With hybrid DFT (HSE06), we obtain for tetragonal Rh2UO6 (space group P42/mnm, #136) a calculated least direct gap of 2.19 eV and a calculated band gap with spin-orbit coupling of 1.95 eV.

With DFT (r2SCAN), we obtain for Ruddlesden-Popper BaLa2Fe2O7 a net magnetic moment of 0.00 μB/atom.

Calculations on cubic Co2TiGe (space group Fm-3m, #225) with r2SCAN, from the optical spectrum yield a plasma energy of the free electrons of 2.95 eV.

With r2SCAN+rVV10, we obtain for monoclinic Au2TeS (space group Cm, #8) (remark: without scattering by electrons) a lattice thermal conductivity along a at 300 K by the Boltzmann equation in r2SCAN of 1.90 W/(m K), a lattice thermal conductivity along b at 300 K by the Boltzmann equation in r2SCAN of 9.30 W/(m K), a lattice thermal conductivity along c at 300 K by the Boltzmann equation in r2SCAN of 4.94 W/(m K), a mean lattice thermal conductivity with one isotope of each element at 300 K by the Boltzmann equation in r2SCAN of 5.31 W/(m K) and a lattice thermal conductivity in its best direction at 300 K by the Boltzmann equation in r2SCAN of 9.30 W/(m K).

Calculations on cubic ZnIn5O8 (space group F-43m, #216) with DFT (r2SCAN) yield a net magnetic moment of 0.00 μB/atom.

With HSE06, on the structure from r2SCAN+rVV10, we obtain for monoclinic barium azide (space group P21/m, #11) an electronic permittivity in HSE06 of 2.94.

With DFT (r2SCAN), we obtain for a (11-21)-oriented hexagonal UIr3B2 surface (space group P6/mmm, #191) a surface energy of 1.99 J/m2.

Calculations on Sc2AlSi (space group Amm2) with anisotropic Eliashberg theory in r2SCAN yield a superconducting temperature by anisotropic Eliashberg theory in r2SCAN, with any correction for spin-orbit coupling of 0.0 K.

With r2SCAN+rVV10, we obtain for monoclinic Sr4BiI5 (space group C2/m, #12) a net magnetic moment of 0.00 μB/atom.

Calculations on the (11-20) surface of TbCdSn (space group P63/mmc) with DFT (r2SCAN) yield a work function of 4.27 eV.

Calculations on monoclinic HfS2I2 (space group C2/m, #12) with r2SCAN+D4 yield a calculated band gap of 1.85 eV.

With DFT (r2SCAN), we obtain for Mg2InSbO6 (space group R3) a shear modulus of 88 GPa and a Young's modulus of 224 GPa.